Al3AsN2 (space group P3m1) / HSE06 / average volume per atom 13.8 Å^3/atom
Cs2SeI4 (space group I4/mmm), +2.4% biaxial strain in the (001) plane / r2SCAN+D3(BJ) / average volume per atom 52.0 Å^3/atom